1. TiRu(110) (Pm-3m)/Ti2N(210) (P42/mnm) interface: r2SCAN+rVV10 interfacial work of separation 4.03 J/m2, d_min (film–substrate) 2.18 Å, work function of the film minus that of the substrate 0.538 eV
2. film of RuAl on GaAs(110): r2SCAN with HSE06 band edges (remark: this method failed a lab check: a barrier's change between two contacts on one III–V crystal; this method failed a lab check: a barrier's change between two nitrides or other such compounds on Si or Ge) Schottky barrier Φn 0.913 eV, Schottky barrier Φp 0.312 eV